Simulation summary

- rhombohedral SnCdTe2 (R3m): MS2 hole mass (harmonic mean over directions) 0.394 m_e
- trigonal Na2IrF6 (P-31m), at 15 GPa: r2SCAN+rVV10 (remark: doubtful: the run may have ended in a false, metastable or unconverged electronic or spin state) theoretical band gap 0.00 eV
- monoclinic LaAg2Zn (C2/c): PBEsol density of states within about 0.2 eV of the Fermi level 0.494 states/eV per atom
- trigonal Ti3Co3Cu4 (P3m1): PBEsol net magnetic moment 0.46 μB per atom
- rhombohedral ordered Zn0.6Hg0.4Se (R3m): SevenNet-l3i5 (machine-learned potential) elastic constant C44 14.62 GPa, Poisson's ratio (Hill average) 0.347, longitudinal speed of sound in a polycrystal 3.405 km/s, transverse speed of sound in a polycrystal 1.646 km/s, elastic Debye temperature 184.9 K
- cubic Os2CoGe (F-43m): PBEsol net magnetic moment 0.44 μB per atom
- orthorhombic Au2CdGeS4 (Pmn2_1): PET-OMat-S (machine-learned potential) lowest optical phonon at the zone centre (negative if imaginary) 24.86 cm⁻¹
- Ir8Ni (I4/mmm), at 5 GPa: PBEsol+DMFT largest lasting moment of a d shell in the paramagnet 0.117 μB, largest instantaneous moment of a d shell 1.068 μB, mass enhancement of the quasiparticles 1.058
- Y3NiZn2Al3 (P-62m), -2% uniaxial strain along [0001]: vdW-DF2 theoretical band gap 0.00 eV
- Ge3S4Se2, two-dimensional crystal: PBEsol (remark: doubtful: the gap is so narrow that the bands may be crossed or inverted) theoretical smallest direct gap 0.021 eV
- triclinic W2MoSe3STe2 (P1), P1 order with 46% unlike pairs: LDA (remark: doubtful: it includes the strain energy of another functional's geometry) formation energy -0.47 eV per atom
- hexagonal Hf4B2GeZn (P-6m2): r2SCAN+SOC volume 17.1 Å³ per atom
- YSc4N5 (I4/m): PET-MAD-S 1.6 (machine-learned potential) volume 12.0 Å³ per atom
- triclinic C14H12CoN2O10 (P-1), at 2 GPa: PBEsol+DMFT largest lasting moment of a d shell in the paramagnet 2.835 μB, largest instantaneous moment of a d shell 2.868 μB
- TiNi6Al (Pmm2), on the lattice of TiCu6Al: PBEsol mean distance to the nearest neighbour 2.518 Å, mean distance from the Ni site to its 12 nearest neighbours 2.583 Å
- orthorhombic RuIrNi2Al4 (Pmm2), +2.25% biaxial strain in the (001) plane: r2SCAN (remark: doubtful: the k-mesh, or the interpolation on it, may be too coarse) density of states within about 0.2 eV of the Fermi level 0.404 states/eV per atom